Na6 Sb4 Tl1 in C2/c by r²SCAN+rVV10 → solar absorptance of an opaque sample 57 %, visible light transmittance of a 10 nm film 35 %, hyperbolic window width 0.00 eV, absorptive part ε_2 of the interband dielectric function averaged from 800 to 2500 nm 16
Co4 Hf5 Pt1 in P4/mmm by DFT (r2SCAN) → number of 5d electrons per hafnium atom in filled states 3.1, occupied Hf 5d band centre relative to E_F -2.75 eV, number of 3d electrons per cobalt atom in filled states 7.7, occupied Co 3d band centre relative to E_F -2.58 eV, number of 5d electrons per platinum atom in filled states 8.9, occupied Pt 5d band centre relative to E_F -4.39 eV
Mn1 Rh1 Si1 in Pnma by DFT (r2SCAN) → heat of formation -0.72 eV atom⁻¹
Ca1 Se3 Sr2 in Immm by r²SCAN+rVV10 → compression modulus 49 GPa